Calculated properties

With GGA-PBEsol, we obtain for TiRh4Zn2Ge (P4/mmm) (P4/mmm order with 33% unlike pairs) a D(E) averaged from about 0.4 eV below to about 0.4 eV above E$_{F}$ of 0.332 states/eV per atom and an energy relative to the P4/mmm ordering with 100% unlike pairs of -12.62 meV atom⁻¹.